Relaxed structures from a DFT study of a neutral S atom on Si's site in H-covered Si(001)-2×1, strained by −3.0% in its plane

They can include metastable forms, forms that only their symmetry keeps from distorting, and reference structures, such as a clean host or a free molecule. Many lattices were held, and may come from another functional. Learned potentials proposed many of the starting structures, and made any amorphous part.

A slab (48 H, 1 S and 223 Si atoms), relaxed in r2SCAN+rVV10 with the first 64 atoms held:
272
Lattice="14.9135 0 0 0 14.9135 0 0 0 32.5" pbc="T T F"
H 1.111 1.864 6
H 2.618 1.864 6
H 4.839 1.864 6
H 6.346 1.864 6
H 8.568 1.864 6
H 10.074 1.864 6
H 12.296 1.864 6
H 13.803 1.864 6
H 1.111 5.593 6
H 2.618 5.593 6
H 4.839 5.593 6
H 6.346 5.593 6
H 8.568 5.593 6
H 10.074 5.593 6
H 12.296 5.593 6
H 13.803 5.593 6
H 1.111 9.321 6
H 2.618 9.321 6
H 4.839 9.321 6
H 6.346 9.321 6
H 8.568 9.321 6
H 10.074 9.321 6
H 12.296 9.321 6
H 13.803 9.321 6
H 1.111 13.049 6
H 2.618 13.049 6
H 4.839 13.049 6
H 6.346 13.049 6
H 8.568 13.049 6
H 10.074 13.049 6
H 12.296 13.049 6
H 13.803 13.049 6
Si 0 1.864 6.993
Si 3.728 1.864 6.993
Si 7.457 1.864 6.993
Si 11.185 1.864 6.993
Si 0 5.593 6.993
Si 3.728 5.593 6.993
Si 7.457 5.593 6.993
Si 11.185 5.593 6.993
Si 0 9.321 6.993
Si 3.728 9.321 6.993
Si 7.457 9.321 6.993
Si 11.185 9.321 6.993
Si 0 13.049 6.993
Si 3.728 13.049 6.993
Si 7.457 13.049 6.993
Si 11.185 13.049 6.993
Si 0 0 8.38
Si 3.728 0 8.38
Si 7.457 0 8.38
Si 11.185 0 8.38
Si 0 3.728 8.38
Si 3.728 3.728 8.38
Si 7.457 3.728 8.38
Si 11.185 3.728 8.38
Si 0 7.457 8.38
Si 3.728 7.457 8.38
Si 7.457 7.457 8.38
Si 11.185 7.457 8.38
Si 0 11.185 8.38
Si 3.728 11.185 8.38
Si 7.457 11.185 8.38
Si 11.185 11.185 8.38
Si 5.592 0 9.768
Si 9.321 -0.001 9.762
Si 13.049 0 9.769
Si 1.865 3.728 9.763
Si 5.592 3.728 9.769
Si 9.321 3.728 9.762
Si 13.049 3.728 9.769
Si 1.865 7.458 9.763
Si 5.592 7.457 9.768
Si 9.321 7.458 9.762
Si 13.049 7.458 9.769
Si 1.865 11.187 9.763
Si 5.592 11.186 9.769
Si 9.32 11.186 9.762
Si 13.049 11.186 9.77
Si 1.866 14.912 9.763
Si 1.866 1.862 11.146
Si 9.32 1.864 11.145
Si 1.866 5.593 11.145
Si 9.32 5.593 11.144
Si 1.866 9.323 11.146
Si 9.319 9.322 11.145
Si 9.318 13.049 11.147
Si 5.591 1.863 11.157
Si 13.049 1.863 11.158
Si 5.59 5.593 11.157
Si 13.05 5.593 11.157
Si 5.591 9.321 11.157
Si 13.049 9.322 11.158
Si 1.868 13.05 11.151
Si 5.591 13.049 11.159
Si 13.051 13.05 11.161
Si 0.008 1.861 12.537
Si 3.722 1.862 12.541
Si 7.461 1.862 12.537
Si 11.176 1.862 12.537
Si 0.008 5.594 12.537
Si 3.722 5.593 12.541
Si 7.461 5.593 12.536
Si 11.176 5.594 12.536
Si 0.008 9.323 12.537
Si 3.722 9.322 12.54
Si 7.461 9.321 12.537
Si 11.176 9.323 12.537
Si 3.726 13.049 12.547
Si 7.46 13.05 12.541
Si 0.01 13.05 12.542
Si 11.176 13.05 12.537
Si 0.013 0.001 13.931
Si 3.721 0.002 13.934
Si 7.462 0.001 13.929
Si 11.169 -0.001 13.926
Si 0.017 3.727 13.921
Si 3.715 3.727 13.926
Si 7.462 3.728 13.922
Si 11.171 3.729 13.921
Si 0.015 7.459 13.923
Si 3.716 7.458 13.927
Si 7.462 7.457 13.924
Si 11.17 7.458 13.922
Si 0.013 11.185 13.929
Si 3.72 11.183 13.933
Si 7.462 11.184 13.928
Si 11.168 11.187 13.925
Si 1.868 0.003 15.342
Si 5.594 0.006 15.307
Si 1.865 3.728 15.338
Si 5.589 3.727 15.293
Si 9.316 3.727 15.328
Si 13.05 3.725 15.278
Si 1.866 7.459 15.338
Si 5.59 7.458 15.294
Si 9.316 7.459 15.33
Si 13.049 7.463 15.28
Si 1.867 11.183 15.341
Si 5.593 11.179 15.305
Si 9.314 11.187 15.335
Si 13.045 11.19 15.287
Si 9.315 14.911 15.335
Si 13.044 14.909 15.288
Si 13.063 5.593 16.647
Si 1.875 1.867 16.739
Si 5.591 1.874 16.688
Si 9.312 1.866 16.727
Si 13.048 1.863 16.66
Si 1.871 5.593 16.732
Si 5.579 5.592 16.669
Si 9.312 5.592 16.72
Si 1.875 9.319 16.739
Si 5.591 9.312 16.689
Si 9.312 9.321 16.728
Si 13.048 9.325 16.661
Si 1.864 13.049 16.733
Si 5.589 13.048 16.678
Si 9.311 13.049 16.734
Si 13.043 13.049 16.673
Si 11.225 5.594 18.048
Si 3.762 1.883 18.116
Si 7.431 1.872 18.106
Si 11.209 1.855 18.073
Si 14.88 1.856 18.075
Si 3.758 5.592 18.103
Si 7.416 5.592 18.078
Si 14.884 5.593 18.078
Si 3.762 9.304 18.116
Si 7.431 9.316 18.107
Si 11.209 9.333 18.075
Si 14.881 9.331 18.075
Si 3.756 13.05 18.095
Si 7.42 13.048 18.099
Si 11.205 13.05 18.09
Si 14.879 13.049 18.086
Si 11.263 3.737 19.437
Si 11.264 7.451 19.439
Si 3.771 0.003 19.481
Si 7.398 0.004 19.486
Si 11.221 0.003 19.475
Si 14.864 -0.001 19.473
Si 3.793 3.748 19.516
Si 7.381 3.75 19.492
Si 14.88 3.721 19.452
Si 3.793 7.437 19.515
Si 7.38 7.435 19.491
Si 14.88 7.466 19.453
Si 3.771 11.184 19.482
Si 7.397 11.182 19.489
Si 11.222 11.184 19.477
Si 14.865 11.186 19.474
Si 9.346 3.733 20.71
Si 9.344 7.453 20.709
Si 1.858 0.002 20.776
Si 9.311 0.028 20.776
Si 1.854 3.734 20.777
Si 1.853 7.451 20.777
Si 1.859 11.183 20.776
Si 9.311 11.158 20.777
Si 13.064 3.712 20.921
Si 13.063 7.475 20.923
Si 13.043 11.188 20.944
Si 13.042 14.911 20.942
Si 5.58 0.008 20.964
Si 5.604 3.777 21.018
Si 5.603 7.407 21.019
Si 5.579 11.178 20.966
S 9.244 5.593 21.976
Si 1.856 1.867 22.131
Si 9.304 1.911 22.149
Si 1.776 5.593 22.134
Si 1.856 9.318 22.132
Si 9.303 9.274 22.149
Si 1.857 13.049 22.13
Si 9.312 13.05 22.13
Si 12.991 5.593 22.297
Si 5.578 1.875 22.38
Si 13.037 1.862 22.355
Si 5.577 9.31 22.381
Si 13.036 9.324 22.358
Si 5.584 13.05 22.374
Si 13.039 13.05 22.365
Si 5.673 5.591 22.52
Si 10.948 5.594 23.444
Si 0.078 1.862 23.63
Si 11.087 1.887 23.642
Si 3.593 5.591 23.596
Si 0.078 9.322 23.632
Si 11.084 9.3 23.644
Si 0.084 13.05 23.638
Si 3.622 13.049 23.647
Si 7.544 13.051 23.645
Si 11.083 13.051 23.643
Si 3.615 1.882 23.657
Si 7.531 1.928 23.655
Si -0.001 5.593 23.651
Si 3.614 9.302 23.658
Si 7.53 9.258 23.655
Si 6.613 5.59 24.716
Si 10.406 3.781 24.795
Si 10.403 7.405 24.796
Si 0.653 0.002 24.901
Si 3.046 0.005 24.905
Si 8.113 0.03 24.881
Si 10.503 0.014 24.896
Si 0.625 3.729 24.897
Si 3.02 3.758 24.901
Si 3.022 7.424 24.901
Si 0.625 7.456 24.899
Si 0.652 11.183 24.901
Si 3.045 11.18 24.905
Si 8.112 11.157 24.879
Si 10.502 11.175 24.895
Si 8.028 3.747 25.039
Si 8.026 7.437 25.038
H 11.138 4.039 26.071
H 11.135 7.148 26.073
H 0.065 0.003 26.272
H 7.54 0.033 26.257
H 11.083 0.019 26.269
H 0.036 3.707 26.267
H 3.572 3.762 26.285
H 3.575 7.421 26.284
H 0.036 7.478 26.269
H 0.065 11.183 26.272
H 3.617 11.187 26.282
H 7.539 11.154 26.256
H 11.082 11.168 26.269
H 3.618 14.912 26.282
H 7.841 3.257 26.441
H 7.836 7.927 26.44

A slab (48 H, 1 S and 223 Si atoms), relaxed in r2SCAN+rVV10 with the first 64 atoms held:
272
Lattice="14.9135 0 0 0 14.9135 0 0 0 32.5" pbc="T T F"
H 1.111 1.864 6
H 2.618 1.864 6
H 4.839 1.864 6
H 6.346 1.864 6
H 8.568 1.864 6
H 10.074 1.864 6
H 12.296 1.864 6
H 13.803 1.864 6
H 1.111 5.593 6
H 2.618 5.593 6
H 4.839 5.593 6
H 6.346 5.593 6
H 8.568 5.593 6
H 10.074 5.593 6
H 12.296 5.593 6
H 13.803 5.593 6
H 1.111 9.321 6
H 2.618 9.321 6
H 4.839 9.321 6
H 6.346 9.321 6
H 8.568 9.321 6
H 10.074 9.321 6
H 12.296 9.321 6
H 13.803 9.321 6
H 1.111 13.049 6
H 2.618 13.049 6
H 4.839 13.049 6
H 6.346 13.049 6
H 8.568 13.049 6
H 10.074 13.049 6
H 12.296 13.049 6
H 13.803 13.049 6
Si 0 1.864 6.993
Si 3.728 1.864 6.993
Si 7.457 1.864 6.993
Si 11.185 1.864 6.993
Si 0 5.593 6.993
Si 3.728 5.593 6.993
Si 7.457 5.593 6.993
Si 11.185 5.593 6.993
Si 0 9.321 6.993
Si 3.728 9.321 6.993
Si 7.457 9.321 6.993
Si 11.185 9.321 6.993
Si 0 13.049 6.993
Si 3.728 13.049 6.993
Si 7.457 13.049 6.993
Si 11.185 13.049 6.993
Si 0 0 8.38
Si 3.728 0 8.38
Si 7.457 0 8.38
Si 11.185 0 8.38
Si 0 3.728 8.38
Si 3.728 3.728 8.38
Si 7.457 3.728 8.38
Si 11.185 3.728 8.38
Si 0 7.457 8.38
Si 3.728 7.457 8.38
Si 7.457 7.457 8.38
Si 11.185 7.457 8.38
Si 0 11.185 8.38
Si 3.728 11.185 8.38
Si 7.457 11.185 8.38
Si 11.185 11.185 8.38
Si 1.86 0 9.759
Si 5.592 0 9.765
Si 9.326 0 9.759
Si 13.048 0 9.772
Si 1.863 3.726 9.763
Si 5.592 3.726 9.767
Si 9.323 3.726 9.764
Si 13.049 3.725 9.773
Si 1.863 7.457 9.762
Si 5.592 7.457 9.767
Si 9.323 7.457 9.762
Si 13.048 7.457 9.773
Si 1.863 11.187 9.763
Si 5.593 11.188 9.767
Si 9.323 11.187 9.764
Si 13.049 11.189 9.773
Si 1.855 1.859 11.146
Si 9.332 1.859 11.146
Si 1.86 5.591 11.144
Si 9.326 5.592 11.145
Si 1.86 9.322 11.144
Si 9.326 9.322 11.145
Si 1.855 13.054 11.146
Si 9.332 13.054 11.146
Si 5.593 1.86 11.155
Si 13.049 1.86 11.168
Si 5.592 5.591 11.152
Si 13.048 5.59 11.162
Si 5.592 9.323 11.152
Si 13.049 9.324 11.162
Si 5.593 13.053 11.155
Si 13.049 13.054 11.168
Si 3.716 1.851 12.528
Si 7.471 1.851 12.528
Si 0.006 5.59 12.545
Si 3.72 5.591 12.53
Si 7.464 5.591 12.529
Si 11.179 5.59 12.547
Si 0.006 9.323 12.545
Si 3.72 9.323 12.53
Si 7.464 9.322 12.529
Si 11.179 9.324 12.547
Si 3.716 13.063 12.528
Si 7.471 13.062 12.528
Si 0.005 1.861 12.553
Si 11.181 1.862 12.556
Si 0.005 13.053 12.553
Si 11.18 13.053 12.556
Si 3.722 0 13.935
Si 7.467 0 13.935
Si 0.008 3.728 13.94
Si 3.705 3.716 13.901
Si 7.479 3.716 13.901
Si 11.177 3.729 13.943
Si 0.008 7.456 13.93
Si 3.717 7.457 13.912
Si 7.464 7.457 13.913
Si 11.176 7.457 13.932
Si 0.008 11.185 13.94
Si 3.704 11.198 13.901
Si 7.479 11.197 13.901
Si 11.176 11.185 13.943
Si 0.018 0 13.952
Si 11.17 0.001 13.954
Si 5.592 3.686 15.235
Si 5.591 11.228 15.235
Si 5.594 0 15.31
Si 13.051 0 15.315
Si 1.872 3.723 15.336
Si 9.31 3.724 15.337
Si 13.05 3.742 15.318
Si 1.87 7.457 15.326
Si 5.59 7.457 15.277
Si 9.313 7.457 15.327
Si 13.049 7.457 15.305
Si 1.872 11.191 15.336
Si 9.31 11.19 15.337
Si 13.05 11.171 15.319
Si 1.88 0 15.361
Si 9.307 0.001 15.363
Si 5.591 5.538 16.588
Si 5.591 9.376 16.588
Si 5.593 1.87 16.682
Si 13.05 1.872 16.69
Si 1.87 5.594 16.721
Si 9.313 5.594 16.721
Si 13.049 5.61 16.708
Si 1.869 9.32 16.72
Si 9.313 9.32 16.722
Si 13.049 9.303 16.708
Si 5.593 13.044 16.681
Si 13.05 13.042 16.69
Si 1.886 1.872 16.754
Si 9.298 1.874 16.755
Si 1.887 13.041 16.754
Si 9.299 13.04 16.754
Si 3.793 5.581 18.035
Si 7.39 5.583 18.035
Si 3.792 9.332 18.034
Si 7.39 9.332 18.035
Si 3.781 1.881 18.13
Si 7.403 1.883 18.131
Si 11.202 1.875 18.095
Si 14.896 1.876 18.096
Si 11.187 5.609 18.101
Si 14.91 5.61 18.103
Si 11.187 9.305 18.102
Si 14.91 9.304 18.103
Si 3.781 13.032 18.13
Si 7.404 13.033 18.13
Si 11.202 13.038 18.096
Si 14.897 13.038 18.096
Si 4.204 7.457 19.321
Si 6.978 7.458 19.323
Si 3.791 0 19.507
Si 7.39 0 19.508
Si 11.211 0 19.466
Si 14.883 0 19.466
Si 11.209 3.742 19.484
Si 14.888 3.743 19.485
Si 3.795 3.772 19.506
Si 7.388 3.773 19.507
Si 0.102 7.457 19.515
Si 11.08 7.457 19.511
Si 3.795 11.141 19.505
Si 7.388 11.142 19.506
Si 11.21 11.172 19.484
Si 14.888 11.171 19.484
Si 2.186 7.457 20.723
Si 9 7.457 20.723
Si 1.868 0 20.787
Si 9.313 0 20.788
Si 1.882 3.75 20.799
Si 9.301 3.751 20.8
Si 1.882 11.163 20.799
Si 9.301 11.163 20.799
Si 13.047 0 20.904
Si 13.049 3.734 20.928
Si 13.046 7.457 20.886
Si 13.049 11.18 20.928
Si 5.59 0 21.018
Si 5.591 3.85 21.034
Si 5.592 11.063 21.034
S 5.592 7.456 21.777
Si 1.869 1.873 22.138
Si 9.314 1.872 22.138
Si 1.951 5.628 22.148
Si 9.236 5.628 22.149
Si 1.95 9.286 22.148
Si 9.236 9.286 22.148
Si 1.869 13.041 22.137
Si 9.315 13.041 22.138
Si 13.049 1.852 22.32
Si 13.048 5.612 22.319
Si 13.048 9.302 22.318
Si 13.048 13.061 22.32
Si 5.592 1.92 22.425
Si 5.592 12.994 22.425
Si 5.592 5.528 22.776
Si 5.592 9.384 22.774
Si 0.068 1.855 23.613
Si 11.115 1.854 23.613
Si 0.097 5.617 23.584
Si 11.088 5.617 23.589
Si 0.097 9.298 23.584
Si 11.088 9.297 23.588
Si 0.069 13.059 23.613
Si 11.115 13.059 23.614
Si 3.611 1.883 23.683
Si 7.573 1.881 23.684
Si 3.611 13.032 23.682
Si 7.573 13.032 23.683
Si 3.551 5.556 23.858
Si 7.634 5.556 23.858
Si 3.551 9.358 23.857
Si 7.634 9.357 23.856
Si 0.644 0 24.892
Si 3.038 0 24.915
Si 8.148 0 24.918
Si 10.541 0 24.894
Si 0.556 3.731 24.88
Si 10.627 3.729 24.881
Si 0.573 7.457 24.917
Si 10.612 7.457 24.923
Si 0.556 11.183 24.88
Si 10.626 11.184 24.881
Si 2.93 3.664 25.024
Si 8.252 3.664 25.024
Si 2.93 11.249 25.024
Si 8.251 11.248 25.023
Si 2.955 7.457 25.065
Si 8.229 7.457 25.067
H 11.297 3.759 26.214
H 14.799 3.763 26.213
H 14.812 7.457 26.248
H 11.296 11.154 26.214
H 14.799 11.152 26.212
H 0.049 0 26.261
H 3.596 0 26.299
H 7.59 -0.001 26.302
H 11.138 0 26.261
H 11.286 7.458 26.253
H 3.459 3.607 26.417
H 7.722 3.608 26.417
H 3.46 11.307 26.416
H 7.722 11.305 26.416
H 3.463 7.458 26.467
H 7.719 7.457 26.468

A slab (48 H, 1 S and 223 Si atoms), relaxed in r2SCAN+rVV10 with the first 64 atoms held:
272
Lattice="14.9135 0 0 0 14.9135 0 0 0 32.5" pbc="T T F"
H 1.111 1.864 6
H 2.618 1.864 6
H 4.839 1.864 6
H 6.346 1.864 6
H 8.568 1.864 6
H 10.074 1.864 6
H 12.296 1.864 6
H 13.803 1.864 6
H 1.111 5.593 6
H 2.618 5.593 6
H 4.839 5.593 6
H 6.346 5.593 6
H 8.568 5.593 6
H 10.074 5.593 6
H 12.296 5.593 6
H 13.803 5.593 6
H 1.111 9.321 6
H 2.618 9.321 6
H 4.839 9.321 6
H 6.346 9.321 6
H 8.568 9.321 6
H 10.074 9.321 6
H 12.296 9.321 6
H 13.803 9.321 6
H 1.111 13.049 6
H 2.618 13.049 6
H 4.839 13.049 6
H 6.346 13.049 6
H 8.568 13.049 6
H 10.074 13.049 6
H 12.296 13.049 6
H 13.803 13.049 6
Si 0 1.864 6.993
Si 3.728 1.864 6.993
Si 7.457 1.864 6.993
Si 11.185 1.864 6.993
Si 0 5.593 6.993
Si 3.728 5.593 6.993
Si 7.457 5.593 6.993
Si 11.185 5.593 6.993
Si 0 9.321 6.993
Si 3.728 9.321 6.993
Si 7.457 9.321 6.993
Si 11.185 9.321 6.993
Si 0 13.049 6.993
Si 3.728 13.049 6.993
Si 7.457 13.049 6.993
Si 11.185 13.049 6.993
Si 0 0 8.38
Si 3.728 0 8.38
Si 7.457 0 8.38
Si 11.185 0 8.38
Si 0 3.728 8.38
Si 3.728 3.728 8.38
Si 7.457 3.728 8.38
Si 11.185 3.728 8.38
Si 0 7.457 8.38
Si 3.728 7.457 8.38
Si 7.457 7.457 8.38
Si 11.185 7.457 8.38
Si 0 11.185 8.38
Si 3.728 11.185 8.38
Si 7.457 11.185 8.38
Si 11.185 11.185 8.38
Si 1.864 0 9.762
Si 5.592 0.001 9.767
Si 9.323 0 9.762
Si 13.048 0.007 9.766
Si 1.864 3.726 9.762
Si 5.592 3.726 9.768
Si 9.321 3.726 9.763
Si 13.049 3.728 9.769
Si 1.865 7.455 9.762
Si 5.592 7.455 9.768
Si 9.322 7.455 9.762
Si 13.048 7.456 9.769
Si 1.864 11.186 9.763
Si 5.592 11.186 9.769
Si 9.322 11.185 9.763
Si 13.049 11.187 9.771
Si 1.863 1.862 11.147
Si 9.323 1.862 11.147
Si 1.863 5.59 11.146
Si 9.322 5.59 11.146
Si 1.863 9.32 11.145
Si 9.323 9.319 11.145
Si 1.861 13.051 11.147
Si 9.324 13.05 11.146
Si 5.592 1.863 11.159
Si 13.049 1.866 11.162
Si 5.591 5.59 11.157
Si 13.048 5.59 11.159
Si 5.592 9.319 11.155
Si 13.049 9.319 11.158
Si 5.591 13.052 11.156
Si 13.048 13.059 11.153
Si 0.007 1.864 12.543
Si 3.72 1.861 12.539
Si 7.464 1.86 12.538
Si 11.177 1.865 12.545
Si 0.006 5.587 12.54
Si 3.72 5.587 12.538
Si 7.463 5.588 12.536
Si 11.178 5.587 12.542
Si 0.006 9.317 12.54
Si 3.721 9.319 12.536
Si 7.463 9.318 12.534
Si 11.179 9.317 12.541
Si 0 13.057 12.537
Si 3.72 13.055 12.536
Si 7.464 13.055 12.534
Si 11.183 13.058 12.539
Si 0.012 0.002 13.935
Si 3.717 0.001 13.932
Si 7.466 0 13.931
Si 11.17 0.004 13.937
Si 0.013 3.726 13.934
Si 3.713 3.723 13.926
Si 7.47 3.723 13.923
Si 11.17 3.727 13.936
Si 0.009 7.45 13.927
Si 3.713 7.453 13.921
Si 7.467 7.452 13.92
Si 11.173 7.45 13.928
Si -0.001 11.189 13.916
Si 3.712 11.189 13.914
Si 7.47 11.188 13.911
Si 11.184 11.19 13.917
Si 1.867 0.009 15.346
Si 5.592 0.004 15.299
Si 9.314 0.007 15.347
Si 1.868 3.725 15.346
Si 5.592 3.714 15.284
Si 9.314 3.724 15.345
Si 13.049 3.717 15.299
Si 1.864 7.449 15.334
Si 9.317 7.447 15.333
Si 13.048 7.442 15.296
Si 5.59 7.45 15.282
Si 1.853 11.2 15.311
Si 5.592 11.199 15.269
Si 9.328 11.198 15.311
Si 13.048 11.169 15.299
Si 13.048 14.908 15.299
Si 5.591 9.332 16.633
Si 5.592 1.866 16.687
Si 13.049 1.856 16.684
Si 1.867 5.591 16.745
Si 5.591 5.579 16.655
Si 9.315 5.589 16.744
Si 13.048 5.579 16.68
Si 1.838 9.334 16.695
Si 9.342 9.331 16.695
Si 13.047 9.298 16.683
Si 1.866 13.049 16.728
Si 5.59 13.049 16.671
Si 9.315 13.046 16.728
Si 13.047 13.037 16.671
Si 1.874 1.869 16.756
Si 9.308 1.868 16.755
Si 3.74 9.376 18.018
Si 7.439 9.373 18.022
Si 11.211 1.847 18.101
Si 14.885 1.848 18.103
Si 3.772 1.886 18.122
Si 7.411 1.886 18.122
Si 3.777 5.569 18.089
Si 7.404 5.567 18.09
Si 11.211 5.564 18.096
Si 14.885 5.566 18.097
Si 11.204 9.292 18.094
Si 14.889 9.293 18.095
Si 11.21 13.027 18.083
Si 14.884 13.029 18.083
Si 3.758 13.063 18.091
Si 7.421 13.061 18.091
Si 3.739 7.51 19.345
Si 7.439 7.507 19.351
Si 3.781 0.006 19.492
Si 7.4 0.005 19.491
Si 3.804 3.744 19.536
Si 7.376 3.744 19.537
Si 11.219 3.706 19.496
Si 14.875 3.708 19.496
Si 11.189 7.421 19.485
Si 14.901 7.422 19.486
Si 3.769 11.187 19.462
Si 7.41 11.186 19.463
Si 11.227 11.161 19.47
Si 14.866 11.162 19.47
Si 11.224 14.884 19.476
Si 14.87 14.885 19.477
S 5.586 7.502 20.702
Si 1.871 3.709 20.804
Si 9.31 3.708 20.804
Si 1.92 7.402 20.797
Si 9.258 7.4 20.8
Si 1.863 11.155 20.765
Si 9.316 11.155 20.765
Si 1.864 14.891 20.781
Si 9.316 14.891 20.781
Si 13.045 7.422 20.94
Si 5.589 11.112 20.93
Si 13.046 11.154 20.94
Si 13.047 14.861 20.941
Si 13.047 3.693 20.957
Si 5.591 14.908 20.98
Si 5.589 3.793 21.072
Si 1.863 1.834 22.149
Si 9.315 1.833 22.15
Si 1.858 9.281 22.113
Si 9.321 9.281 22.114
Si 1.864 13.015 22.123
Si 9.314 13.015 22.124
Si 1.907 5.549 22.194
Si 9.274 5.547 22.197
Si 13.046 1.806 22.348
Si 5.59 9.227 22.341
Si 5.589 12.994 22.35
Si 5.589 1.876 22.422
Si 13.046 5.562 22.364
Si 13.044 9.289 22.352
Si 13.047 13.001 22.374
Si 5.59 5.511 22.678
Si 0.072 1.804 23.636
Si 11.107 1.806 23.636
Si 0.081 5.548 23.65
Si 3.629 9.194 23.607
Si 7.549 9.193 23.609
Si 0.088 9.27 23.624
Si 11.089 9.273 23.627
Si 0.1 12.994 23.642
Si 3.639 12.992 23.626
Si 7.538 12.992 23.626
Si 11.08 12.995 23.64
Si 3.613 1.83 23.685
Si 7.564 1.829 23.686
Si 11.099 5.548 23.653
Si 3.607 5.491 23.804
Si 7.572 5.487 23.805
Si 0.563 3.661 24.933
Si 10.616 3.661 24.935
Si 0.619 7.418 24.921
Si 10.558 7.419 24.922
Si 0.705 11.121 24.887
Si 3.102 11.099 24.855
Si 8.075 11.099 24.856
Si 10.475 11.125 24.889
Si 3.055 14.846 24.906
Si 8.125 14.845 24.907
Si 0.663 14.858 24.905
Si 10.517 14.86 24.905
Si 2.941 3.626 25.013
Si 8.237 3.624 25.016
Si 3.005 7.406 24.965
Si 8.173 7.403 24.965
H 3.691 11.083 26.225
H 7.487 11.086 26.227
H 11.284 3.66 26.27
H 14.81 3.665 26.268
H -0.001 7.453 26.277
H 3.567 7.518 26.342
H 7.612 7.516 26.343
H 11.178 7.454 26.279
H 0.146 11.112 26.271
H 11.034 11.115 26.272
H 3.629 14.835 26.283
H 7.552 14.834 26.284
H 0.08 14.857 26.278
H 11.101 14.856 26.277
H 3.5 3.587 26.396
H 7.677 3.586 26.398
